First-principles data

When the Al2NaRbGeSi(001) surface (space group P4/nmm, No. 129) is calculated with DFT-r2SCAN, the surface formation energy is 0.04 J/m^2.
When ThPbSe3 (space group Pnma, No. 62) is calculated with DFT-HSE06, the computed bandgap is 1.94 eV.
When Ti3N4 (space group C2/c) is calculated with DFT-r2SCAN, the E_form is -1.61 eV/atom.
When SrIrO3 on AO-ended BaZrO3 at −1.5% strain, with Sr and Ti in its skin is calculated with our DFT code (PBEsol), the electron barrier height is 1.84 eV and the work of separation W_sep is 3.41 J/m^2.
When NbN on nitride planes Al·Al·Al·Al·Al·Al·Al on GaN at +0% strain is calculated with our DFT code (PBE) (remark: planes in order from the GaN), the sheet density is 14.2 10¹²/cm², the barrier height (mean) is 1.49 eV, the buckling of the flattest nitride plane is 0.58 angstrom, the 2DEG depth is 13.1 angstrom and the subband spacing is 0.328 eV.
When PdH (space group Fm-3m, No. 225) is calculated with r²SCAN+rVV10, the net magnetization is 0.00 μB/atom.
When a crystal of BAs grown at anion share 0.5 and a temperature of 1400 °C, with beryllium doping of 10^18.8 per cm³ is calculated with VASP (PBEsol with hybrid band edges), the log₁₀ of the free-hole density n_h in cm⁻³ is 18.80, the acceptor ionisation energy is 0.0474 eV, the common logarithm of the compensating charge per cubic centimetre is 13.91, the log₁₀ of the solute saturation concentration in cm⁻³ is 20.10 and the supersaturation in energy terms is -0.819 eV.
We ran DFT-HSE06 on GaInHgS4 (space group I-4, No. 82) and found that its computed minimum vertical gap between the valence and conduction bands is 2.39 eV.